Calculations on neutral V_Ni (site 1 of 2) in Ni₂AgCuAl₆ in P3m1 (40 atoms/cell) with PBEsol yield an average DOS within approximately ±0.4 eV of the Fermi level of 0.222 states/eV per atom.

With r2SCAN, we obtain for Ti3TaCoAl5 in P4mm an average DOS within approximately ±0.4 eV of the Fermi level of 0.654 states/eV per atom.

With HSE06+D3(BJ), we obtain for a neutral Nb vacancy in 2H-NbTe2 in P63/mmc (24-atom cell) an average DOS within approximately ±0.4 eV of the Fermi level of 0.434 states/eV per atom.

Calculations on neutral Ni_Cu in Ni₃CuAl₄ in Pmmm (32 atoms/cell) with PBEsol yield an average DOS within approximately ±0.4 eV of the Fermi level of 0.360 states/eV per atom.

With TM, we obtain for Sc₄SiAsS₂ in P2/m an average DOS within approximately ±0.4 eV of the Fermi level of 0.283 states/eV per atom.

With HSE06, we obtain for SrCa₃Cu₄ in P3m1 an average DOS within approximately ±0.4 eV of the Fermi level of 0.521 states/eV per atom.

Calculations on neutral V_N (site 3 of 3) in HfZr₂N₃ in P6̄m2 (48 atoms/cell) with r2SCAN+SOC yield an average DOS within approximately ±0.4 eV of the Fermi level of 0.270 states/eV per atom.

With HISS, we obtain for neutral V_Pt (4-fold site) in Ca₂RuPt₃Si₄ in P4̄m2 (40 atoms/cell) an average DOS within approximately ±0.4 eV of the Fermi level of 0.325 states/eV per atom.

Calculations on ScTiCu₄Al₂ in I4₁/amd with HSE06 yield an average DOS within approximately ±0.4 eV of the Fermi level of 0.229 states/eV per atom.

With r2SCAN, we obtain for Ni₂Co₅Ru₃ in Amm2 an average DOS within approximately ±0.4 eV of the Fermi level of 1.073 states/eV per atom, a spin polarisation of the electronic states near the Fermi level of -28.05 % and a largest single-site spin moment (m_max) of 1.936 μ_B.

With BLYP, we obtain for a free-standing 2D crystal of WReS₃Se an average DOS within approximately ±0.4 eV of the Fermi level of 0.417 states/eV per atom.

With OFR2, we obtain for CdMo₂₃Ir₈ in I4̄m2 an average DOS within approximately ±0.4 eV of the Fermi level of 0.979 states/eV per atom.